[r2SCAN] hexagonal TaPd3 in P63/mmc, (20-21)-oriented surface: surface energy per unit area = 2.1 J/m2
[r2SCAN] Sr7Ag24BeF48 in Cm: formation energy = -2.1 eV atom⁻¹
[r2SCAN] Sr3Sc4O9 in R3: modulus of elasticity in shear = 63 GPa, Young's modulus E = 163 GPa
[r²SCAN+rVV10] CuAlTe2 in P21/c: volume = 27 Å3/atom